DFT results

Formula & Space group & System & Method & Ionization potential [eV] \\
\hline
ordered Mg0.5Cd0.25Hg0.25Se(010) slab & Cm & 4.3 Å film & HSE & 6.54 \\